Computed values

Ni_5 cluster on the clean α-Al2O3(0001) surface, unreacted with the surface by DFT (PBEsol) (remark: the same calculation in r2SCAN+rVV10 missed its lab check; the flat form isn't level) => energy of the heaped or upright form less the flat-lying form 0.48 eV
2H-MoTe2 (P63/mmc) with Nb on 12.5% of the Mo sites (1.6×10²¹ cm⁻³), bulk layered crystal, periodic array of neutral dopants, at the undoped r2SCAN+rVV10 lattice, no spin-orbit coupling by TASK on r2SCAN+rVV10 geometries (remark: not checked against measurements; the band is ill-defined at some k-points) => Bloch spectral weight of the unfolded band at the Fermi level E_F 70 %, projection of the band onto Nb atoms at the Fermi surface 11 %, host band weight on the substitution site before doping (at the Fermi surface) 10 %
t-O2Zr, Ag_i by r2SCAN meta-GGA => QTAIM charge of the Ag atom with the defect in the +2 charge state 0.83 e, QTAIM charge of the Ag atom with the defect in the +1 charge state 0.59 e, QTAIM charge of the Ag atom with the defect in the -1 charge state -0.12 e
atomic P adsorbed on Al-terminated RuAl(100) by RPBE//rev-vdW-DF2 (remark: the same calculation in rev-vdW-DF2 missed its lab check) => ΔE_form (ref. PH3(g) and H2(g)) -1.11 eV